With DFT (PBEsol), we obtain for Ti2Zr4La2N9 [C2/m] an atomic volume of 13 A^3/atom.

With r2SCAN meta-GGA, we obtain for Zn2NHF2 [Cc] a bulk modulus B of 16 GPa.

Calculations on RhBa2H6(102) surface [I4/mmm] with r2SCAN meta-GGA yield a surface energy σ of 0.5 J/m^2.

With r2SCAN+rVV10, we obtain for In7NbSb8 [F-43m] a ΔH_f of -0.1 eV atom⁻¹.

With r2SCAN meta-GGA, we obtain for Lu5Si4 [P21/c] a maximum on-site magnetic moment of 0.05 μ_B, a μ_0M_s of 0.02 T and an absolute DOS spin polarization at E_F of 13 %.

Calculations on VScN [P4/nmm] with r2SCAN meta-GGA yield a shear modulus G of 121 GPa and a Young's modulus of 298 GPa.

Calculations on H at an interstitial site (H_i) in GaFe6Ge [Fm-3m] with r2SCAN meta-GGA yield a single-atom hydrogen binding energy in the host of 0.01 eV, a relaxation volume of one H interstitial of 1.8 Å3, a change in the cell's net magnetic moment due to a single hydrogen interstitial of 0.44 μ_B and a loss of net moment upon insertion of a single hydrogen atom of -0.44 μ_B.

Calculations on PdCs2I2Cl4 [I4/mmm] with HSEsol yield a ΔH_f of -1.2 eV atom⁻¹.